{"formula": "Fe6IrRh2Au3", "sg": "C2/m", "xc": "DFT (PBEsol)", "formation energy [eV per atom]": 0.09}
{"formula": "rhombohedral In4Ga3N7", "sg": "R3m, No. 160", "xc": "r2SCAN meta-GGA", "formation energy [eV per atom]": -0.25}
{"formula": "rhombohedral La3Zn3SiGe2", "sg": "R32, No. 155", "xc": "r2SCAN+SOC", "formation energy [eV per atom]": -0.77}
{"formula": "tetragonal Ti2Ir", "sg": "I4/mmm, No. 139", "xc": "DFT (PBEsol)", "formation energy [eV per atom]": -0.72}
{"formula": "MoPt", "sg": "P4/nmm", "xc": "r2SCAN meta-GGA", "formation energy [eV per atom]": -0.23}
{"formula": "orthorhombic TaW2Cr", "sg": "Imm2, No. 44", "xc": "HSE06 hybrid DFT", "formation energy [eV per atom]": 0.25}
{"formula": "tetragonal TmBi2S4Br", "sg": "P4/mmm, No. 123", "xc": "mBEEF", "formation energy [eV per atom]": -0.82}
{"formula": "triclinic H2InBr5", "sg": "P1, No. 1", "xc": "MACE-MPA-0+D3(BJ) (machine-learned potential)", "formation energy [eV per atom]": -0.79}
{"formula": "trigonal Sc3GaAl2N6", "sg": "P-3m1, No. 164", "xc": "PET-OMAD-S (machine-learned potential)", "formation energy [eV per atom]": -1.48}
{"formula": "rhombohedral CdAlBiS", "sg": "R3m, No. 160", "xc": "r2SCAN meta-GGA", "formation energy [eV per atom]": -0.44}
{"formula": "hexagonal Ti3Fe2Ga3", "sg": "P-62m, No. 189", "xc": "SevenNet-l3i5 (machine-learned potential)", "formation energy [eV per atom]": -0.55}
{"formula": "cubic MgYAuAg", "sg": "F-43m, No. 216", "xc": "DFT (PBEsol)", "formation energy [eV per atom]": -0.57}
{"formula": "tetragonal LaPdHgGa2", "sg": "I-4m2, No. 119", "xc": "DFT-LDA", "formation energy [eV per atom]": -0.65}
{"formula": "trigonal Mg3Zn3S4Te2", "sg": "P3m1, No. 156", "xc": "TPSS", "remark": "doubtful: it includes the strain energy of another functional's geometry", "formation energy [eV per atom]": -0.85}
{"formula": "AlB2-type ScB2", "xc": "RPA@r2SCAN", "formation energy [eV per atom]": -0.88, "experiment": "formation enthalpy -63.3 kcal/mol (298 K)"}
{"formula": "orthorhombic Ge4SSe3", "sg": "Pmmm, No. 47", "xc": "DFT (PBEsol)", "formation energy [eV per atom]": -0.25}
{"formula": "HfAg2In", "sg": "F-43m", "xc": "DFT-LDA", "formation energy [eV per atom]": -0.06}
{"formula": "Al5AsSb4", "sg": "Imm2", "xc": "PET-OMAD-S+D3(BJ) (machine-learned potential)", "formation energy [eV per atom]": -0.08}
{"formula": "orthorhombic Mo3WIr2Ni2", "sg": "Fmm2, No. 42", "xc": "MACE-MPA-0 (machine-learned potential)", "formation energy [eV per atom]": -0.14}
{"formula": "Al3InNP2As", "sg": "Pm", "xc": "DFT-LDA", "formation energy [eV per atom]": -0.53}
{"formula": "KRb2ScCl6", "sg": "R-3", "xc": "HSE06 hybrid DFT", "formation energy [eV per atom]": -2.24}
{"formula": "tetragonal InSi5", "sg": "P4/mmm, No. 123", "xc": "LAK", "formation energy [eV per atom]": 0.74}
{"formula": "Cs2MgTiTe4", "sg": "I-42m", "xc": "HSE06 hybrid DFT", "remark": "doubtful: it includes the strain energy of another functional's geometry", "formation energy [eV per atom]": -1.03}
{"formula": "trigonal TiSi2C3", "sg": "P3m1, No. 156", "xc": "TM", "formation energy [eV per atom]": -0.18}